First-principles data

Task: estimate the mBEEF result for sodium calcium lutetium hydride (NaCaLuH6) (P-6).
Answer: volume 11.0 Å³ per atom